| compound | space group | system | experiment | functional | theoretical band gap [eV] |
|---|---|---|---|---|---|
| Ga2SeSTe | Cc | +4.5% shear deformation between [010] and [001] | - | B1WC | 2.71 |
| RbAgC2 | P42/mmc | - | - | TASK | 3.44 |
| ordered YSi1.25Ge0.75 | C2 | using the Y4Sn3Si5 cell parameters | - | DFT-LDA | 0.00 |
| FeCo4Ni8 | C2/m | - | - | DFT (r2SCAN) | 0.00 |
| HfCuIn | P-62m | under biaxial strain of +1.5% in the (0001) plane | - | hybrid DFT (HSE06) | 0.00 |
| UBi2O6 | P-3m1 | under biaxial strain of +1% in the (0001) plane | - | hybrid DFT (HSE06) | 2.71 |
| filled skutterudite LaRu4Sb12 | - | -0.75% [001] uniaxial strain | unstrained LaRu4Sb12 (filled skutterudite, Im-3): band gap = 0 eV (a metal, no gap) | DFT (PBEsol) | 0.00 |
| TlRbSn2O3 | R-3m | using the CsRbSn2O3 cell parameters | - | DFT (PBEsol) | 0.69 |
| hexagonal GST | P-3m1 | +3% shear deformation between [1-100] and [0001] | unstrained Ge2Sb2Te5 (hexagonal, P-3m1): optical gap = 0.5 eV | r²SCAN+rVV10 | 0.00 |
| Pb2ScBiO6 | R-3 | +0.75% [0001] uniaxial strain | - | HSE12 | 3.18 |
| Zr6WPd | I4/mmm | - | - | mBEEF | 0.00 |
| PrRhSi | P4/nmm | - | - | PBEsol+SOC | 0.00 |
| HfMo7 | P4/mmm | - | - | SCAN | 0.00 |
| Sc2FeZn4Ge2 | I4/mmm | no spin | - | DFT (PBEsol) | 0.00 |
| ordered In0.75Ga0.25Te0.5Se0.5 | R3m | (0001) biaxial strain, ε_∥ = +2.4%, ε_⊥ = 0 | - | rev-vdW-DF2 | 0.17 |
| ordered AlTe0.5S0.5 | P4/mmm | - | - | hybrid DFT (HSE06) | 0.00 |